DFT results

Task: estimate the r2SCAN result for Mg3OsO6 (magnesium osmium oxide) (Ia-3).
Answer: ΔE_f -2.20 eV/atom

Task: estimate the r2SCAN result for Ti3Mn2N (titanium manganese nitride) (R32).
Answer: ΔE_f -0.68 eV/atom

Task: estimate the r2SCAN result for Na4MoSe5 (P1).
Answer: ΔE_f -0.94 eV/atom

Task: estimate the r2SCAN result for Cs2BaSi4 (cesium barium silicide) (P2_13) (ISPIN = 1).
Answer: ΔE_f -0.26 eV/atom

Q: What does r2SCAN give for Cu2ZnO4 (copper zinc oxide) (P2/c)?
A: The ΔE_f is -0.81 eV/atom.

Q: What does r2SCAN give for Zr3BN5 (P2_1/m)?
A: The ΔE_f is -1.62 eV/atom.

Q: What does r2SCAN+U give for Cu2FeAlO4 (P-3m1)?
A: The ΔE_f is -1.81 eV/atom.

Task: estimate the r2SCAN+rVV10 result for HgCd2BeTe4 (mercury cadmium beryllium telluride) (P3).
Answer: ΔE_f -0.37 eV/atom

Task: estimate the r2SCAN result for face-centered cubic Zr.
Answer: ΔE_f 0.07 eV/atom

Task: estimate the r2SCAN+U result for FeAl2Rh3O9 (iron aluminum rhodium oxide) (P6_3/mmc).
Answer: ΔE_f -1.87 eV/atom

Task: estimate the r2SCAN result for Sc2Si (scandium silicide) (P4/mbm).
Answer: ΔE_f -0.40 eV/atom

Task: estimate the r2SCAN result for Fe3Al3Ge4 (Im-3m).
Answer: ΔE_f 0.06 eV/atom

Q: What does r2SCAN give for GaSi3N5 (P-6)?
A: The ΔE_f is -0.93 eV/atom.

Q: What does r2SCAN+U give for Cu3Be2O5 (Pmmm)?
A: The ΔE_f is -1.68 eV/atom.

Task: estimate the r2SCAN+U result for Sr3MnO5 (strontium manganese oxide) (I4/mmm).
Answer: ΔE_f -2.58 eV/atom

Task: estimate the r2SCAN+rVV10 result for RuSbTe4 (Pca2_1).
Answer: ΔE_f -0.19 eV/atom

Task: estimate the r2SCAN result for Cr3SiP2 (Pnma).
Answer: ΔE_f -0.38 eV/atom

Task: estimate the r2SCAN+rVV10 result for Cu3AlP2 (copper aluminum phosphide) (Pmm2).
Answer: ΔE_f -0.28 eV/atom

Task: estimate the r2SCAN+rVV10 result for ZrV2S5 (C2/m).
Answer: ΔE_f -1.41 eV/atom

Task: estimate the r2SCAN result for YIn2N3 (yttrium indium nitride) (Pmn2_1).
Answer: ΔE_f -0.66 eV/atom

Task: estimate the r2SCAN result for ZnIn2GeN4 (R3m).
Answer: ΔE_f 0.01 eV/atom

Q: What does r2SCAN give for Zr3Nb2Ge3 (P4bm)?
A: The ΔE_f is -0.75 eV/atom.

Q: What does r2SCAN+rVV10 give for NbO(SeO3)F (P2_1/c)?
A: The ΔE_f is -2.00 eV/atom.

Q: What does r2SCAN+U+rVV10 give for PbMnZrO5 (C2/m)?
A: The ΔE_f is -2.37 eV/atom.